Crystal, Case, Functional, Remark, BE(W 4f7/2) relative to the Fermi edge with single-line experimental calibration [eV], W 4f7/2 CLS relative to the substrate component [eV], Initial-state contribution to the substrate-referenced tungsten 4f7/2 binding-energy shift [eV], Relaxation contribution to the W 4f7/2 chemical shift with respect to the substrate peak [eV]
clean W(110) surface, "surface W atom (bonded to 10 W, and to C and Al of the adsorbate; 0.1 Å above the adsorbate-free surface's top heavy atom) beside intact adsorbed AlMe2(OiPr), at a coverage of 0.88/nm²", r²SCAN ΔSCF on r²SCAN+rVV10 geometries, "its lab check passed, but had no case like this; at best metastable, as a reacted form is lower", 31.31, -0.08, 0.07, -0.15